## ZrHfSbAs [P-3m1]
GGA-PBEsol results
enthalpy of formation: -0.95 eV/atom

## NaBGeO$_4$(100) slab [I-4], 12.1 Å film
vdW-DF-cx results
calculated minimum vertical band gap: 2.241 eV